Calculated properties

GGA-PBEsol run on Y3NiLi2Al3 in P-62m, on the lattice of Y3NiZn2Al3 finished: phonon-limited in-plane resistivity ρab at room temperature = 96.83 μΩ cm, c-axis ρe-ph at room temperature = 63.25 μΩ cm, electron-phonon coupling parameter = 0.488, mean free path of electrons at room temperature = 2.165 nm
r2SCAN meta-GGA run on MgLaRhGe2 in I-4m2 finished: phonon-limited in-plane resistivity ρab at room temperature = 25.46 μΩ cm, c-axis ρe-ph at room temperature = 32.02 μΩ cm, electron-phonon coupling parameter = 0.252, mean free path of electrons at room temperature = 8.738 nm
r2SCAN meta-GGA run on Au1 Pt1 in P4/nmm, m/n superlattice, m = 4, n = 4 finished: phonon-limited in-plane resistivity ρab at room temperature = 10.43 μΩ cm, c-axis ρe-ph at room temperature = 15.30 μΩ cm, electron-phonon coupling parameter = 0.434, mean free path of electrons at room temperature = 10.73 nm; vs experiment: Au0.5Pt0.5 (alloy): resistivity = 43.5 μΩ cm (quenched single-phase solid solution, approximate maximum near 50% Au)
GGA-PBEsol run on Ag1 Ga1 Sr1 Zn1 in R3m, in the SrPdZnGa lattice finished: phonon-limited in-plane resistivity ρab at room temperature = 20.03 μΩ cm, c-axis ρe-ph at room temperature = 78.50 μΩ cm, electron-phonon coupling parameter = 0.593, mean free path of electrons at room temperature = 5.632 nm
r2SCAN meta-GGA run on BaPtSn3 in I4mm finished: phonon-limited in-plane resistivity ρab at room temperature = 19.58 μΩ cm, c-axis ρe-ph at room temperature = 26.90 μΩ cm, electron-phonon coupling parameter = 0.333, mean free path of electrons at room temperature = 10.65 nm
r2SCAN meta-GGA run on TaNb5C3 in R3 finished: phonon-limited in-plane resistivity ρab at room temperature = 22.78 μΩ cm, c-axis ρe-ph at room temperature = 18.71 μΩ cm, electron-phonon coupling parameter = 0.207, mean free path of electrons at room temperature = 13.48 nm
GGA-PBEsol run on Al2 Sc1 Sn1 in P4/mmm, in the Mg₂ScSn lattice finished: phonon-limited in-plane resistivity ρab at room temperature = 21.53 μΩ cm, c-axis ρe-ph at room temperature = 18.46 μΩ cm, electron-phonon coupling parameter = 0.670, mean free path of electrons at room temperature = 5.766 nm
r2SCAN meta-GGA run on Nb4Ti3Mo2 in P-3m1, on the lattice of Nb4W3Mo2 (remark: doubtful) finished: phonon-limited in-plane resistivity ρab at room temperature = 60.16 μΩ cm, c-axis ρe-ph at room temperature = 59.41 μΩ cm, electron-phonon coupling parameter = 1.135, mean free path of electrons at room temperature = 1.482 nm
r2SCAN meta-GGA run on Au2AgZn in P4/mmm finished: phonon-limited in-plane resistivity ρab at room temperature = 5.029 μΩ cm, c-axis ρe-ph at room temperature = 6.257 μΩ cm, electron-phonon coupling parameter = 0.339, mean free path of electrons at room temperature = 17.81 nm
r2SCAN meta-GGA run on Au3 In2 Sc2 in R3̄m, in the Sc₂Rh₃In₂ lattice finished: phonon-limited in-plane resistivity ρab at room temperature = 95.84 μΩ cm, c-axis ρe-ph at room temperature = 22.84 μΩ cm, electron-phonon coupling parameter = 0.906, mean free path of electrons at room temperature = 3.311 nm
r2SCAN meta-GGA run on CaScS2 in P63/mmc finished: phonon-limited in-plane resistivity ρab at room temperature = 29.80 μΩ cm, c-axis ρe-ph at room temperature = 30.66 μΩ cm, electron-phonon coupling parameter = 0.332, mean free path of electrons at room temperature = 6.071 nm
r2SCAN meta-GGA run on Al8 Hf1 Y3 in P3m1 finished: phonon-limited in-plane resistivity ρab at room temperature = 24.77 μΩ cm, c-axis ρe-ph at room temperature = 39.82 μΩ cm, electron-phonon coupling parameter = 0.267, mean free path of electrons at room temperature = 8.143 nm
r2SCAN meta-GGA run on Ir1 V3 Zr2 in R3̄m finished: phonon-limited in-plane resistivity ρab at room temperature = 20.67 μΩ cm, c-axis ρe-ph at room temperature = 17.34 μΩ cm, electron-phonon coupling parameter = 0.172, mean free path of electrons at room temperature = 13.14 nm
r2SCAN meta-GGA run on Cu2 La1 P2 in P3̄m1 finished: phonon-limited in-plane resistivity ρab at room temperature = 22.32 μΩ cm, c-axis ρe-ph at room temperature = 24.48 μΩ cm, electron-phonon coupling parameter = 0.351, mean free path of electrons at room temperature = 6.780 nm
r2SCAN meta-GGA run on Al2 Sr1 in P4/nmm (remark: doubtful) finished: phonon-limited in-plane resistivity ρab at room temperature = 34.77 μΩ cm, c-axis ρe-ph at room temperature = 325.2 μΩ cm, electron-phonon coupling parameter = 0.428, mean free path of electrons at room temperature = 11.56 nm
r2SCAN meta-GGA run on Zr2Pd4ZnAl in P-3m1 finished: phonon-limited in-plane resistivity ρab at room temperature = 25.10 μΩ cm, c-axis ρe-ph at room temperature = 31.91 μΩ cm, electron-phonon coupling parameter = 0.481, mean free path of electrons at room temperature = 4.902 nm
r2SCAN meta-GGA run on B4 Ti1 V1 in P6/mmm finished: phonon-limited in-plane resistivity ρab at room temperature = 7.658 μΩ cm, c-axis ρe-ph at room temperature = 8.943 μΩ cm, electron-phonon coupling parameter = 0.301, mean free path of electrons at room temperature = 12.15 nm
r2SCAN meta-GGA run on Ga1 Ni1 Ti2 in P4/mmm finished: phonon-limited in-plane resistivity ρab at room temperature = 36.35 μΩ cm, c-axis ρe-ph at room temperature = 27.01 μΩ cm, electron-phonon coupling parameter = 0.456, mean free path of electrons at room temperature = 3.994 nm
r2SCAN meta-GGA run on Mo2 V2 W1 in R3̄m finished: phonon-limited in-plane resistivity ρab at room temperature = 6.828 μΩ cm, c-axis ρe-ph at room temperature = 8.362 μΩ cm, electron-phonon coupling parameter = 0.274, mean free path of electrons at room temperature = 13.17 nm
r2SCAN meta-GGA run on MgLaNi2Ge2 in P-3m1 (remark: doubtful) finished: phonon-limited in-plane resistivity ρab at room temperature = 47.92 μΩ cm, c-axis ρe-ph at room temperature = 102.4 μΩ cm, electron-phonon coupling parameter = 1.498, mean free path of electrons at room temperature = 2.776 nm
r2SCAN meta-GGA run on Hf2 Nb2 Zn1 in I4/mmm finished: phonon-limited in-plane resistivity ρab at room temperature = 29.70 μΩ cm, c-axis ρe-ph at room temperature = 85.88 μΩ cm, electron-phonon coupling parameter = 0.921, mean free path of electrons at room temperature = 2.440 nm
GGA-PBEsol run on GaRh3 in I4/mmm finished: phonon-limited in-plane resistivity ρab at room temperature = 26.91 μΩ cm, c-axis ρe-ph at room temperature = 41.72 μΩ cm, electron-phonon coupling parameter = 0.233, mean free path of electrons at room temperature = 7.147 nm
r2SCAN meta-GGA run on rock-salt zirconium nitride, +2.4% strain along the [001] axis, no transverse cell relaxation finished: phonon-limited in-plane resistivity ρab at room temperature = 15.22 μΩ cm, c-axis ρe-ph at room temperature = 19.88 μΩ cm, electron-phonon coupling parameter = 0.920, mean free path of electrons at room temperature = 4.235 nm; vs experiment: unstrained ZrN (Fm-3m): electron–phonon coupling constant = 0.67; unstrained ZrN (cubic, Fm-3m): resistivity = 20 μΩ cm (293 K); unstrained ZrN (fcc, Fm-3m): resistivity = 21 μΩ cm
GGA-PBEsol run on Zr3Ti3SiAs2 in P-62m (remark: doubtful) finished: phonon-limited in-plane resistivity ρab at room temperature = 79.25 μΩ cm, c-axis ρe-ph at room temperature = 76.38 μΩ cm, electron-phonon coupling parameter = 0.201, mean free path of electrons at room temperature = 5.979 nm